First-principles data

When a Zn atom (bonded to 4 O; 3.33 Å from the defect) at interstitial H (charge +1; as a hydroxyl; nearest metals In at 2.4 Å, In at 2.6 Å, Zn at 2.8 Å, Zn at 2.8 Å and Ga at 2.8 Å) in amorphous InGaZnO4 (cooled at 270 K/ps) is calculated with HSE06 on r²SCAN geometries (remark: such values missed their lab check; a learned potential made the glass; the sign means little, as η is near 1), the QCC C_Q for Zn-67 is -24.7 MHz.